{"compound": "CaCu₄In", "space_group": "#216", "system": "neutral Cu vacancy, 24-atom supercell, referenced to the pure elements", "method": "PET-OMat-S (machine-learned potential)", "formation energy [eV]": 0.94}
{"compound": "TaIr₃Al₂", "space_group": "#123", "system": "neutral Ta vacancy, 24-atom supercell, referenced to the pure elements", "method": "optB86b-vdW", "remark": "doubtful: it includes the strain energy of another functional's geometry", "formation energy [eV]": 3.66}
{"compound": "Zr₆FeZn", "space_group": "#12", "system": "neutral Zr vacancy (12-fold site), 32-atom supercell, referenced to the pure elements", "method": "r2SCAN+rVV10", "remark": "doubtful: it includes the strain energy of another functional's geometry", "formation energy [eV]": 2.88}
{"compound": "NaBiZr₂O₆", "space_group": "#12", "system": "neutral Na self-interstitial, 30-atom supercell, referenced to the pure elements", "method": "r2SCAN+D3(BJ)-ATM", "formation energy [eV]": -0.16}
{"compound": "Rh₇Al", "space_group": "#225", "system": "neutral Rh vacancy (next to 12 Rh), 32-site supercell, μ_Al at the Al-rich limit", "method": "DFT (r2SCAN)", "remark": "doubtful", "formation energy [eV]": 1.92}
{"compound": "ordered Sn₀.₁Ge₀.₃Si₀.₆", "space_group": "#119", "system": "neutral H in an interstitial position, 30-atom supercell, referenced to the pure elements", "method": "vdW-DF2", "remark": "doubtful: it includes the strain energy of another functional's geometry", "formation energy [eV]": 1.88}
{"compound": "MgPt₆Pd", "space_group": "#225", "system": "neutral H in an interstitial position, 32-atom supercell, referenced to the pure elements", "method": "DFT (PBEsol)", "formation energy [eV]": 0.28}
{"compound": "Pt9Pd2Sb", "space_group": "P4/mmm", "system": "neutral Pd vacancy, 24-atom cell, from the pure elements", "method": "BEEF-vdW", "remark": "doubtful: it includes the strain energy of another functional's geometry", "formation energy [eV]": 0.46}
{"compound": "Sc6O5", "space_group": "C2/m", "system": "neutral O vacancy (site 2 of 3), 33-atom cell, O-rich", "method": "DFT (r2SCAN)", "formation energy [eV]": 6.31}
{"compound": "CsAlC₂O₆", "space_group": "#148", "system": "neutral Al self-interstitial, 40-atom supercell, referenced to the pure elements", "method": "PET-OMat-S (machine-learned potential)", "formation energy [eV]": 2.18}
{"compound": "Pd₃As", "space_group": "#1", "system": "neutral As vacancy, 32-site supercell, μ_Pd at the Pd-rich limit", "method": "DFT (r2SCAN)", "formation energy [eV]": 0.81}
{"compound": "Hf₅IrGa₂", "space_group": "#69", "system": "neutral Xe in an interstitial position, 32-atom supercell, referenced to the pure elements", "method": "hybrid DFT (HSE06)", "remark": "doubtful: it includes the strain energy of another functional's geometry", "formation energy [eV]": 7.98}
{"compound": "Ba3MgY3Se8", "space_group": "R-3m", "system": "neutral Mg-on-Se antisite (6-fold site), 30-atom cell, from the pure elements", "method": "r2SCAN+SOC", "remark": "doubtful: it includes the strain energy of another functional's geometry", "formation energy [eV]": 6.89}
{"compound": "RuFeIr₄", "space_group": "#47", "system": "neutral Fe vacancy, 36-atom supercell, referenced to the pure elements", "method": "hybrid DFT (HSE06)", "remark": "doubtful: it includes the strain energy of another functional's geometry", "formation energy [eV]": 2.54}
{"compound": "RhCoP", "space_group": "#129", "system": "neutral Co vacancy, 24-atom supercell, referenced to the pure elements", "method": "SOGGA", "remark": "doubtful: it includes the strain energy of another functional's geometry", "formation energy [eV]": 1.34}
{"compound": "2H-vanadium(IV) selenide", "system": "neutral O in an interstitial position, 24-site supercell, μ_V at the V-rich limit", "method": "DFT (LDA)", "remark": "doubtful: it includes the strain energy of another functional's geometry", "formation energy [eV]": 2.01}